DFT results

When the ligand transfer O* + SO2Cl2 → O-SO2Cl* + Cl*, which hands Cl to a top Hf atom (originally bonded to 6 O) on bare monoclinic HfO2(-111) (1.31 nm² cell) is calculated with r2SCAN+rVV10 (remark: the ligand ends on another atom), the ZPVE correction to ΔE_rxn (product relative to separated reactants) is 0.07 eV.
When the etch step (*Si)2SiF2 → the surface without it + SiF2(g) (SiF2 leaving; once the site has reacted with 1 F2) on F-terminated Si0.5Ge0.5(100)-(2×1) with one F per dimer atom (silicon atom with starting bonds of 1.59 and 1.59 Å to fluorine and 2.34 and 2.34 Å to silicon, losing the 2.34 Å bond, 1.22 nm² simulation cell) is calculated with r2SCAN+rVV10 (remark: one random arrangement of the alloy), the zero-point correction to the reaction energy (to the separated products) is -0.11 eV.
We ran r2SCAN+rVV10 on the reaction O-H* + O-Hf(NEt2)3* → (O)2Hf(NEt2)2* + HNEt2 (later ligand exchange; following O-H* + Hf(NEt2)4 → O-Hf(NEt2)3* + HNEt2; the grafted Hf is bonded to one O of the surface) on amorphous SiO2 surface with an OH density of 4.1 nm⁻² (A = 1.45 nm² per surface cell) (remark: may be largely strain; one patch of a glass that a learned potential made) and found that its ZPE(separated products) − ZPE(initial state) is 0.05 eV.
We ran r2SCAN+rVV10 on the reaction SiH2(g) + H* → SiH3* (insertion in a surface bond) at a surface Si atom on H-covered Si(001)-2×1, strained by +3.0% in its plane (2.51 nm² cell) (remark: a structure isn't fully relaxed) and found that its ZPE(product) − ZPE(separated reactants) is 0.15 eV.